Simulation summary

rev-vdW-DF2 run on one B atom filling a single Co vacancy 2.1 Å beneath the Al/Co-terminated (110) facet of CoAl, off-site relaxation of B (remark: this method missed its lab check on pure metals; reference state: run without spin, though it may be magnetic) finished: segregation energy (from the like site 4.1 Å deep, negative if this site is favored) = -1.20 eV
r2SCAN ΔSCF on r2SCAN+rVV10 geometries run on bare Mo(110), surface Mo atom (bonded to H and 10 Mo, and to C of the adsorbate; level with the adsorbate-free surface's top heavy atom; one of 3 alike) beside intact adsorbed (2,4-dimethylpentadienyl)(ethylcyclopentadienyl)ruthenium, coverage 0.89 per nm² (remark: its lab check passed, but had no case like this; partly dissociated, with a bond stretched by over 18%) finished: core-level Mo 3d5/2 binding energy (from the Fermi level, calibrated to one measured line) = 227.68 eV, core-level Mo 3d5/2 binding-energy shift (relative to the substrate's own line) = -0.21 eV, initial-state part of the Mo 3d5/2 shift (relative to the substrate's own line) = -0.12 eV, final-state (screening) part of the Mo 3d5/2 shift (relative to the substrate's own line) = -0.09 eV
r2SCAN+rVV10 run on single Y adatom on a defect-free, free-standing h-BN monolayer (remark: this method missed its lab check) finished: binding energy (at its deepest site, against the free atom, positive if bound) = 0.61 eV, energy relative to the free atom (at the transition state for passing through) = 5.49 eV, energy relative to bulk Y (at its deepest site) = 3.72 eV, energy relative to bulk Y (at the transition state for passing through) = 9.82 eV
CCSD(T)//ωB97X-D3(BJ) run on reaction TiCl(NH₂)₃(g) + e⁻ → Ti(NH₂)₃⁺(g) + Cl(g) + 2e⁻ (remark: not checked against measurements; some of this molecule's thresholds have a large triples correction) finished: thermochemical threshold energy at 0 K = 11.02 eV
ωB97M-V//ωB97X-D3(BJ) run on gas-phase dissociation ZnMe(OH)⁺ → ZnMe + OH⁺ (remark: not checked against measurements) finished: dissociation energy at 0 K = 7.20 eV
rev-vdW-DF2//r2SCAN+rVV10 run on fluorinated rutile GeO2(110), with 5.6 terminal F and 5.6 bridging F per nm², etch step *GeF2 + HF(g) → *GeF2-F + H (on 1 O) (HF splitting its H-F bond), at a site with one Ge that starts bonded to O at 1.84, O at 1.84, O at 1.86, O at 1.86, F at 1.92 and F at 1.92 Å, 1.07 nm² cell (remark: not checked against measurements; other bonds change too; sensitive to the slab's thickness; the product isn't quite the equation's) finished: reaction energy (from the separated reactants to the product) = 1.54 eV
r2SCAN-D4//ωB97X-D3(BJ) run on gas-phase dissociative ionization e⁻ + ZrCpH → ZrCp⁺ + H + 2 e⁻ (remark: not checked against measurements) finished: thermochemical threshold energy at 0 K = 8.55 eV
HSE06 on r2SCAN+rVV10 geometries run on monolayer MoS2 on a polar monolayer of α-In2Se3, √7×√7 on 2×2 cells, rotated by 19°, the polar layer strained to fit, the polar layer's dipole towards MoS2, which lies on its fourfold side (remark: not checked against measurements) finished: conduction band offset (MoS2's edge minus the polar layer's) = 0.183 eV, conduction band edge of MoS2 relative to the vacuum below the polar layer = -5.517 eV
HSE06 at r2SCAN's lattice run on 4H-SiC, Al_Si-Hᵢ pair, 4H host, defect with charge 0 and Cs point-group symmetry finished: bond length H-C (at the defect) = 1.100 Å, bond length Al-H (at the defect) = 1.718 Å
scalar-relativistic LDA run on neutral He atom interacting with a neutral Rh atom in vacuum, state: lowest found, energy reference: free atoms (remark: not checked against measurements) finished: interaction energy (0.07 Å apart) = 10563.3 eV, interaction energy (0.1 Å apart) = 6142.1 eV, interaction energy (0.125 Å apart) = 4237.6 eV, interaction energy (0.15 Å apart) = 3068.8 eV, interaction energy (0.2 Å apart) = 1798.0 eV, interaction energy (0.25 Å apart) = 1167.1 eV
r2SCAN ΔSCF on r2SCAN+rVV10 geometries run on bare TiN(100), N atom (bonded to 2 C and Si, and to Ti of the surface) of intact adsorbed trimethyl(pyrrolidino)silane, coverage 0.86 per nm² (remark: not checked against measurements) finished: initial-state part of the N 1s shift (relative to N bonded to 2 C and Si in gaseous SiMe3(NC4H8), after adding the adsorbate-free surface's work function) = 1.55 eV
transition-state theory on rev-vdW-DF2//r2SCAN+rVV10 run on bare Ru(0001) slab, HfI4 adsorbed on a full inhibitor layer of aniline (bound by aniline → C6H6N* + ½ H2; 1.9 per nm²), 10 Pa gas pressure, 1.57 nm² cell (remark: not checked against measurements; with estimated vibrations) finished: log10 of the equilibrium fractional coverage by the intact molecule, ignoring reactions (250 °C) = -0.1